Relaxed structures from a DFT study of cyclo[CH2CH2CH2CH2CH2CH2CHCH] adsorbed on Al/Cu-terminated η2-CuAl(001) (axes b < c < a)

They can include metastable forms and reference structures, such as a clean host or a free molecule. Learned potentials proposed many of the starting structures, and made any amorphous part.

A slab (Al60C8Cu55H14), relaxed in rev-vdW-DF2 with the first 80 atoms held:
137
Lattice="11.861 0 0 -5.7262 10.3872 0 0 0 30" pbc="T T F"
Al 3.222 1.439 6
Cu 5.719 1.651 6.026
Al -0.295 3.516 6
Cu 2.202 3.728 6.026
Al 8.048 5.594 6
Cu -1.315 5.806 6.026
Al 4.531 7.671 6
Cu 7.028 7.883 6.026
Al 1.013 9.749 6
Cu 3.511 9.961 6.026
Al 8.217 1.863 6.053
Al 4.699 3.94 6.053
Al 1.182 6.018 6.053
Al -2.335 8.095 6.053
Al 6.008 10.173 6.053
Cu 1.074 1.818 7.314
Cu 9.417 3.895 7.314
Cu 5.9 5.973 7.314
Cu 2.382 8.05 7.314
Cu -1.135 10.128 7.314
Cu 10.333 1.429 7.399
Cu 6.815 3.507 7.399
Cu 3.298 5.584 7.399
Cu -0.219 7.662 7.399
Cu -3.737 9.739 7.399
Al 5.745 1.694 8.638
Al 2.228 3.772 8.638
Al -1.29 5.849 8.638
Al 7.054 7.926 8.638
Al 3.536 10.004 8.638
Al 2.954 0.985 8.86
Al -0.563 3.063 8.86
Al 7.78 5.14 8.86
Al 4.263 7.217 8.86
Al 0.745 9.295 8.86
Al 0.163 0.276 9.083
Al 8.507 2.353 9.083
Al 4.989 4.431 9.083
Al 1.472 6.508 9.083
Al -2.046 8.586 9.083
Cu 7.436 0.541 10.321
Cu 3.919 2.618 10.321
Cu 0.401 4.696 10.321
Cu -3.116 6.773 10.321
Cu 5.227 8.851 10.321
Cu 4.834 0.152 10.406
Cu 1.317 2.229 10.406
Cu -2.201 4.307 10.406
Cu 6.143 6.384 10.406
Cu 2.625 8.462 10.406
Al 9.552 0.107 11.668
Cu 0.189 0.319 11.694
Al 2.686 0.531 11.72
Al 6.035 2.185 11.668
Cu 8.532 2.397 11.694
Al -0.832 2.608 11.72
Al 2.517 4.262 11.668
Cu 5.015 4.474 11.694
Al 7.512 4.686 11.72
Al -1 6.34 11.668
Cu 1.497 6.551 11.694
Al 3.995 6.763 11.72
Al -4.518 8.417 11.668
Cu -2.02 8.629 11.694
Al 0.477 8.841 11.72
Cu 7.404 0.486 12.982
Cu 3.886 2.564 12.982
Cu 0.369 4.641 12.982
Cu -3.148 6.718 12.982
Cu 5.195 8.796 12.982
Cu 4.802 0.097 13.067
Cu 1.284 2.175 13.067
Cu -2.233 4.252 13.067
Cu 6.111 6.33 13.067
Cu 2.593 8.407 13.067
Al 0.214 0.362 14.305
Al 8.557 2.44 14.305
Al 5.04 4.517 14.305
Al 1.523 6.595 14.305
Al -1.995 8.672 14.305
Al 5.785 1.76 14.528
Al 2.271 3.837 14.528
Al -1.245 5.915 14.533
Al 7.114 7.997 14.517
Al 3.523 10.028 14.598
Al -0.525 3.114 14.732
Al 4.307 7.227 14.723
Al 0.733 9.355 14.744
Al 2.973 1.029 14.758
Al 7.811 5.186 14.754
Cu 10.287 1.295 15.976
Cu 5.449 9.251 16.035
Cu 6.727 3.368 16.065
Cu 3.206 5.441 16.071
Cu -0.291 7.523 16.075
Cu -3.866 9.624 16.095
Cu 7.715 0.964 16.178
Cu 4.161 3.039 16.173
Cu 0.67 5.136 16.19
Cu -2.862 7.21 16.169
Al 8.927 3.032 17.106
Al 5.401 5.146 17.116
Al 1.939 7.288 17.124
Al -1.633 9.295 17.111
Cu -0.494 3.193 17.219
Al 1.929 3.269 17.248
Cu 4.362 7.381 17.21
Cu 0.869 9.465 17.243
Cu 3.005 1.105 17.265
Al 5.519 1.303 17.307
Cu 7.867 5.294 17.257
Al -1.519 5.453 17.297
Al 6.812 7.575 17.29
Al 0.385 0.766 17.578
Al 3.468 9.77 17.61
H 9.585 1.212 19.222
C 9.941 0.165 19.338
C 11.469 0.174 19.377
H 6.098 9.51 19.46
H -0.791 2.755 19.793
H 1.353 1.088 20.281
H 2.393 9.909 20.291
C 0.274 0.995 20.51
C 3.476 9.926 20.529
H 3.776 8.866 20.633
C -0.312 2.402 20.73
H 0.514 3.111 20.911
H 8.656 2.087 20.964
H 0.238 0.437 21.463
C 9.358 0.242 21.895
C 9.238 1.779 21.853
C -1.297 2.552 21.899
H -1.532 3.626 22.005
H 4.589 10.35 22.361
H 2.851 10.222 22.559
H 8.645 2.112 22.72
H -0.768 2.267 22.827

A slab (Al60C8Cu55H14), relaxed in rev-vdW-DF2 with the first 80 atoms held:
137
Lattice="11.861 0 0 -5.7262 10.3872 0 0 0 30" pbc="T T F"
Al 3.222 1.439 6
Cu 5.719 1.651 6.026
Al -0.295 3.516 6
Cu 2.202 3.728 6.026
Al 8.048 5.594 6
Cu -1.315 5.806 6.026
Al 4.531 7.671 6
Cu 7.028 7.883 6.026
Al 1.013 9.749 6
Cu 3.511 9.961 6.026
Al 8.217 1.863 6.053
Al 4.699 3.94 6.053
Al 1.182 6.018 6.053
Al -2.335 8.095 6.053
Al 6.008 10.173 6.053
Cu 1.074 1.818 7.314
Cu 9.417 3.895 7.314
Cu 5.9 5.973 7.314
Cu 2.382 8.05 7.314
Cu -1.135 10.128 7.314
Cu 10.333 1.429 7.399
Cu 6.815 3.507 7.399
Cu 3.298 5.584 7.399
Cu -0.219 7.662 7.399
Cu -3.737 9.739 7.399
Al 5.745 1.694 8.638
Al 2.228 3.772 8.638
Al -1.29 5.849 8.638
Al 7.054 7.926 8.638
Al 3.536 10.004 8.638
Al 2.954 0.985 8.86
Al -0.563 3.063 8.86
Al 7.78 5.14 8.86
Al 4.263 7.217 8.86
Al 0.745 9.295 8.86
Al 0.163 0.276 9.083
Al 8.507 2.353 9.083
Al 4.989 4.431 9.083
Al 1.472 6.508 9.083
Al -2.046 8.586 9.083
Cu 7.436 0.541 10.321
Cu 3.919 2.618 10.321
Cu 0.401 4.696 10.321
Cu -3.116 6.773 10.321
Cu 5.227 8.851 10.321
Cu 4.834 0.152 10.406
Cu 1.317 2.229 10.406
Cu -2.201 4.307 10.406
Cu 6.143 6.384 10.406
Cu 2.625 8.462 10.406
Al 9.552 0.107 11.668
Cu 0.189 0.319 11.694
Al 2.686 0.531 11.72
Al 6.035 2.185 11.668
Cu 8.532 2.397 11.694
Al -0.832 2.608 11.72
Al 2.517 4.262 11.668
Cu 5.015 4.474 11.694
Al 7.512 4.686 11.72
Al -1 6.34 11.668
Cu 1.497 6.551 11.694
Al 3.995 6.763 11.72
Al -4.518 8.417 11.668
Cu -2.02 8.629 11.694
Al 0.477 8.841 11.72
Cu 7.404 0.486 12.982
Cu 3.886 2.564 12.982
Cu 0.369 4.641 12.982
Cu -3.148 6.718 12.982
Cu 5.195 8.796 12.982
Cu 4.802 0.097 13.067
Cu 1.284 2.175 13.067
Cu -2.233 4.252 13.067
Cu 6.111 6.33 13.067
Cu 2.593 8.407 13.067
Al 0.214 0.362 14.305
Al 8.557 2.44 14.305
Al 5.04 4.517 14.305
Al 1.523 6.595 14.305
Al -1.995 8.672 14.305
Al 5.779 1.782 14.514
Al 2.262 3.841 14.534
Al -1.253 5.916 14.53
Al 7.093 7.994 14.529
Al 3.562 10.008 14.597
Al -0.54 3.115 14.726
Al 4.321 7.238 14.746
Al 0.733 9.339 14.72
Al 2.978 1.033 14.751
Al 7.809 5.178 14.758
Cu 7.679 0.933 16.046
Cu 10.239 1.319 15.992
Cu 6.772 3.339 16.094
Cu 3.211 5.453 16.074
Cu -0.301 7.512 16.07
Cu -3.818 9.598 16.068
Cu 4.174 3.052 16.167
Cu 0.659 5.146 16.187
Cu -2.863 7.19 16.174
Cu 5.465 9.299 16.175
Al 0.547 0.962 17.135
Al 5.41 5.135 17.112
Al 1.933 7.3 17.115
Al -1.617 9.295 17.117
Cu -0.48 3.188 17.203
Al -1.584 5.345 17.25
Cu 4.353 7.408 17.244
Cu 0.841 9.464 17.202
Cu 3.045 1.135 17.255
Al 5.55 1.318 17.288
Al 1.986 3.373 17.297
Cu 7.862 5.244 17.262
Al 6.821 7.538 17.304
Al 8.828 2.787 17.564
Al 3.38 9.84 17.61
C 9.248 0.411 19.405
H 11.428 0.508 19.368
C 8.808 1.891 19.392
H 6.637 1.783 19.581
H 9.602 2.492 19.875
H 2.778 10.212 19.979
C 10.611 0.183 20.061
C 7.514 2.153 20.166
H 5.047 9.485 20.2
H 7.361 3.245 20.256
H -0.833 1.983 21.223
C 10.862 0.905 21.398
H 7.252 0.43 21.478
C 7.42 1.518 21.565
H -0.042 0.524 21.794
H 6.508 1.916 22.042
H 9.027 2.775 22.328
H 3.627 10.103 22.424
C 9.775 0.738 22.474
C 8.618 1.762 22.5
H 10.277 0.803 23.453
H 8.229 1.771 23.531

A slab (Al60C8Cu55H14), relaxed in rev-vdW-DF2 with the first 80 atoms held:
137
Lattice="11.861 0 0 -5.7262 10.3872 0 0 0 30" pbc="T T F"
Al 3.222 1.439 6
Cu 5.719 1.651 6.026
Al -0.295 3.516 6
Cu 2.202 3.728 6.026
Al 8.048 5.594 6
Cu -1.315 5.806 6.026
Al 4.531 7.671 6
Cu 7.028 7.883 6.026
Al 1.013 9.749 6
Cu 3.511 9.961 6.026
Al 8.217 1.863 6.053
Al 4.699 3.94 6.053
Al 1.182 6.018 6.053
Al -2.335 8.095 6.053
Al 6.008 10.173 6.053
Cu 1.074 1.818 7.314
Cu 9.417 3.895 7.314
Cu 5.9 5.973 7.314
Cu 2.382 8.05 7.314
Cu -1.135 10.128 7.314
Cu 10.333 1.429 7.399
Cu 6.815 3.507 7.399
Cu 3.298 5.584 7.399
Cu -0.219 7.662 7.399
Cu -3.737 9.739 7.399
Al 5.745 1.694 8.638
Al 2.228 3.772 8.638
Al -1.29 5.849 8.638
Al 7.054 7.926 8.638
Al 3.536 10.004 8.638
Al 2.954 0.985 8.86
Al -0.563 3.063 8.86
Al 7.78 5.14 8.86
Al 4.263 7.217 8.86
Al 0.745 9.295 8.86
Al 0.163 0.276 9.083
Al 8.507 2.353 9.083
Al 4.989 4.431 9.083
Al 1.472 6.508 9.083
Al -2.046 8.586 9.083
Cu 7.436 0.541 10.321
Cu 3.919 2.618 10.321
Cu 0.401 4.696 10.321
Cu -3.116 6.773 10.321
Cu 5.227 8.851 10.321
Cu 4.834 0.152 10.406
Cu 1.317 2.229 10.406
Cu -2.201 4.307 10.406
Cu 6.143 6.384 10.406
Cu 2.625 8.462 10.406
Al 9.552 0.107 11.668
Cu 0.189 0.319 11.694
Al 2.686 0.531 11.72
Al 6.035 2.185 11.668
Cu 8.532 2.397 11.694
Al -0.832 2.608 11.72
Al 2.517 4.262 11.668
Cu 5.015 4.474 11.694
Al 7.512 4.686 11.72
Al -1 6.34 11.668
Cu 1.497 6.551 11.694
Al 3.995 6.763 11.72
Al -4.518 8.417 11.668
Cu -2.02 8.629 11.694
Al 0.477 8.841 11.72
Cu 7.404 0.486 12.982
Cu 3.886 2.564 12.982
Cu 0.369 4.641 12.982
Cu -3.148 6.718 12.982
Cu 5.195 8.796 12.982
Cu 4.802 0.097 13.067
Cu 1.284 2.175 13.067
Cu -2.233 4.252 13.067
Cu 6.111 6.33 13.067
Cu 2.593 8.407 13.067
Al 0.214 0.362 14.305
Al 8.557 2.44 14.305
Al 5.04 4.517 14.305
Al 1.523 6.595 14.305
Al -1.995 8.672 14.305
Al 5.786 1.758 14.531
Al 2.273 3.837 14.532
Al -1.226 5.926 14.505
Al 3.577 10.069 14.53
Al 7.042 7.949 14.603
Al 2.99 1.034 14.73
Al 7.822 5.15 14.717
Al 4.251 7.279 14.746
Al -0.531 3.107 14.753
Al 0.765 9.34 14.758
Cu -2.887 7.175 16.045
Cu -3.781 9.602 15.99
Cu 10.246 1.291 16.068
Cu 6.725 3.363 16.069
Cu 3.228 5.444 16.075
Cu -0.345 7.544 16.087
Cu 7.677 0.963 16.18
Cu 4.189 3.058 16.187
Cu 0.661 5.129 16.166
Cu 5.511 9.275 16.186
Al 0.589 0.96 17.103
Al 8.919 3.07 17.122
Al 5.46 5.214 17.12
Al 1.884 7.215 17.113
Cu 3.027 1.114 17.214
Cu 7.88 5.307 17.198
Cu 4.386 7.387 17.246
Al 5.445 1.191 17.256
Cu -0.476 3.217 17.257
Al 2.001 3.372 17.298
Al -1.524 5.492 17.271
Cu 0.795 9.413 17.265
Al 3.308 9.611 17.307
Al 6.992 7.699 17.625
Al -1.821 9.073 17.583
H -1.014 6.908 19.281
C -4.112 8.431 19.385
C -2.566 8.461 19.392
H -4.475 9.48 19.36
H -2.595 6.321 19.807
C -1.899 7.174 19.91
H -2.219 9.299 20.028
H 5.976 7.64 20.335
H 7.409 6.681 20.636
C 7.056 7.726 20.561
C -1.369 7.223 21.353
H -0.69 8.092 21.44
H -0.741 6.328 21.517
C 7.173 8.407 21.933
H -5.161 9.404 21.873
H -2.745 9.386 22.02
H -3.053 6.395 22.443
C -2.406 7.291 22.483
C -3.278 8.562 22.522
H 6.563 7.823 22.646
H -1.85 7.21 23.431
H -3.397 8.885 23.569

A slab (Al60C8Cu55H14), relaxed in rev-vdW-DF2 with the first 80 atoms held:
137
Lattice="11.861 0 0 -5.7262 10.3872 0 0 0 30" pbc="T T F"
Al 3.222 1.439 6
Cu 5.719 1.651 6.026
Al -0.295 3.516 6
Cu 2.202 3.728 6.026
Al 8.048 5.594 6
Cu -1.315 5.806 6.026
Al 4.531 7.671 6
Cu 7.028 7.883 6.026
Al 1.013 9.749 6
Cu 3.511 9.961 6.026
Al 8.217 1.863 6.053
Al 4.699 3.94 6.053
Al 1.182 6.018 6.053
Al -2.335 8.095 6.053
Al 6.008 10.173 6.053
Cu 1.074 1.818 7.314
Cu 9.417 3.895 7.314
Cu 5.9 5.973 7.314
Cu 2.382 8.05 7.314
Cu -1.135 10.128 7.314
Cu 10.333 1.429 7.399
Cu 6.815 3.507 7.399
Cu 3.298 5.584 7.399
Cu -0.219 7.662 7.399
Cu -3.737 9.739 7.399
Al 5.745 1.694 8.638
Al 2.228 3.772 8.638
Al -1.29 5.849 8.638
Al 7.054 7.926 8.638
Al 3.536 10.004 8.638
Al 2.954 0.985 8.86
Al -0.563 3.063 8.86
Al 7.78 5.14 8.86
Al 4.263 7.217 8.86
Al 0.745 9.295 8.86
Al 0.163 0.276 9.083
Al 8.507 2.353 9.083
Al 4.989 4.431 9.083
Al 1.472 6.508 9.083
Al -2.046 8.586 9.083
Cu 7.436 0.541 10.321
Cu 3.919 2.618 10.321
Cu 0.401 4.696 10.321
Cu -3.116 6.773 10.321
Cu 5.227 8.851 10.321
Cu 4.834 0.152 10.406
Cu 1.317 2.229 10.406
Cu -2.201 4.307 10.406
Cu 6.143 6.384 10.406
Cu 2.625 8.462 10.406
Al 9.552 0.107 11.668
Cu 0.189 0.319 11.694
Al 2.686 0.531 11.72
Al 6.035 2.185 11.668
Cu 8.532 2.397 11.694
Al -0.832 2.608 11.72
Al 2.517 4.262 11.668
Cu 5.015 4.474 11.694
Al 7.512 4.686 11.72
Al -1 6.34 11.668
Cu 1.497 6.551 11.694
Al 3.995 6.763 11.72
Al -4.518 8.417 11.668
Cu -2.02 8.629 11.694
Al 0.477 8.841 11.72
Cu 7.404 0.486 12.982
Cu 3.886 2.564 12.982
Cu 0.369 4.641 12.982
Cu -3.148 6.718 12.982
Cu 5.195 8.796 12.982
Cu 4.802 0.097 13.067
Cu 1.284 2.175 13.067
Cu -2.233 4.252 13.067
Cu 6.111 6.33 13.067
Cu 2.593 8.407 13.067
Al 0.214 0.362 14.305
Al 8.557 2.44 14.305
Al 5.04 4.517 14.305
Al 1.523 6.595 14.305
Al -1.995 8.672 14.305
Al 5.785 1.756 14.533
Al 2.272 3.838 14.531
Al -1.228 5.92 14.512
Al 3.578 10.071 14.528
Al 7.039 7.951 14.601
Al 2.987 1.036 14.73
Al 7.823 5.148 14.72
Al 4.249 7.279 14.745
Al -0.533 3.109 14.754
Al 0.767 9.338 14.754
Cu -2.897 7.17 16.025
Cu -3.78 9.601 15.986
Cu 10.25 1.287 16.067
Cu 6.724 3.361 16.073
Cu 3.224 5.445 16.074
Cu -0.346 7.546 16.085
Cu 7.679 0.963 16.176
Cu 4.189 3.06 16.185
Cu 0.657 5.13 16.169
Cu 5.509 9.273 16.183
Al 0.59 0.949 17.119
Al 8.921 3.064 17.118
Al 5.454 5.21 17.12
Al 1.88 7.214 17.116
Cu 3.028 1.122 17.213
Cu 7.88 5.298 17.204
Cu 4.381 7.385 17.246
Al 5.45 1.2 17.261
Cu -0.474 3.213 17.255
Al 2 3.374 17.297
Al -1.529 5.493 17.279
Cu 0.8 9.417 17.259
Al 3.309 9.61 17.304
Al 6.968 7.681 17.619
Al -1.798 9.107 17.57
H -2.267 7.303 19.167
C -4.083 8.407 19.344
C -2.554 8.368 19.299
H -4.422 9.468 19.297
H 7.931 5.8 20.101
H -1.536 5.894 20.428
H -1.287 9.805 20.4
H 6.062 7.71 20.464
H -0.023 7.752 20.631
C 7.157 7.776 20.608
C -1.872 8.884 20.584
C 7.691 6.388 21.01
C -0.949 7.841 21.229
H -2.643 9.181 21.315
C -1.548 6.433 21.394
H 6.863 5.847 21.499
H -4.575 8.455 21.474
H -0.86 5.864 22.042
C -2.968 6.335 21.983
H -0.636 8.215 22.22
H 8.83 5.367 22.507
H -3.105 7.105 22.766
